[PBEsol] Rb2PdSe2 (Immm), (100) surface, 7.6 Å film: γ_surf = 0.66 J/m2